DFT results

* orthorhombic PtSi in Pnma, (100) surface, 5.6 Å film: optB88-vdW E_vac − EF 5.2 eV [experiment: PtSi (Pnma): work function 4.97 eV]
* beta-tin-type InSb in I-4m2, no. 119, (100)-oriented surface, 11.6 Å film: DFT (PBEsol) E_vac − EF 4.5 eV [experiment: InSb (F-43m): work function 4.77 eV (300 K, photoelectric emission)]
* InBi in P4/nmm, (100) surface, 9.8 Å film: DFT (PBE) E_vac − EF 3.9 eV
* Ti4CN3 in R-3m, no. 166, (11-20)-oriented surface, 4.5 Å film: DFT (LDA) E_vac − EF 3.9 eV
* As, substitutional Te impurity in a sheet, under +2% of biaxial strain in its plane, 1 in 32: DFT (LDA) (remark: doubtful) E_vac − EF 4.2 eV
* HfPt3Se4Te4 in P3m1, no. 156, isolated sheet, 2 layers: rev-vdW-DF2 (remark: doubtful) E_vac − EF 5.5 eV
* ordered Sn0.5Si0.5S0.5Te1.5, isolated sheet: DFT (PBE) (remark: doubtful) E_vac − EF 5.0 eV
* δ′-Ti2N, (110)-oriented surface, 5.8 Å film: DFT (PBE) E_vac − EF 3.1 eV
* MnZnTe2 in Pnnm, no. 58, (001)-oriented surface, 4.2 Å film: DFT (LDA) E_vac − EF 5.1 eV
* RuCoNiCu in I-4m2, no. 119, (100)-oriented surface, 5.3 Å film: DFT (PBE) E_vac − EF 5.0 eV
* HfSnSe4, sheet: DFT (PBEsol) E_vac − EF 5.8 eV
* MnO2, film, in (100) orientation,, about 9 Å thick: DFT (PBEsol) (remark: not the ground state) E_vac − EF 6.5 eV
* ZrAgZnC2 in I-4m2, no. 119, (100)-oriented surface, 4.1 Å film: r2SCAN+D3(BJ)-ATM E_vac − EF 3.4 eV
* MoSiC2 in P3m1, (11-20) surface, 4.6 Å film: DFT (LDA) E_vac − EF 4.9 eV
* ZrSeTe in P3m1, no. 156, isolated sheet, 2 layers: DFT (PBEsol) (remark: doubtful) E_vac − EF 5.1 eV
* ordered In0.5Ga0.5Sb in Cm, no. 8, (010)-oriented surface, 5.7 Å film: DFT (PBEsol) E_vac − EF 4.4 eV